DFT results

## AgCaInMg (F4̄3m, No. 216)
r2SCAN results
small-sphere absorption in water over the 400–700 nm range: 24 μm²/μm³
small-sphere absorption in water over the 700–1350 nm range: 3.6 μm²/μm³